[ωB97X-D3(BJ)] the gas-phase ligand exchange InF3 + SiH(CH3)3 → InHF2 + SiF(CH3)3: In-H distance (new bond, first product) = 1.68 Å, BO_Mayer(In–H) of the new bond in product 1 = 0.96, Hirshfeld stockholder charge on the first product's indium atom = 0.80 e, new Si–F bond length in the second product = 1.62 Å, Mayer bond order of the second product's new silicon–fluorine bond = 1.07, Hirshfeld charge of the silicon atom in the second product = 0.45 e
[ωB97X-D3(BJ)] the transition state of the gas-phase ligand exchange SiH3N(CH3)2 + In(CH3)3 → SiH2(CH3)(N(CH3)2) + InH(CH3)2, singlet path: forming In–H bond length = 1.91 Å, In–H Mayer bond order (forming bond) = 0.31